Computed values

the reaction SiH3CH3* → SiH2CH3* + H* on Ni/Si-terminated NiSi(111) precovered with 1.3 iPr-amd per nm², 1.54 nm² cell, iPr-amd: N,N'-diisopropylacetamidinate | optB88-vdW//rev-vdW-DF2 (remark: the same calculation in rev-vdW-DF2 missed its lab check on clean surfaces' barriers; only an estimate, as no saddle converged) | reverse activation barrier from the separately adsorbed products 1.29 eV | energy of the transition state relative to the gas-phase reactant -0.17 eV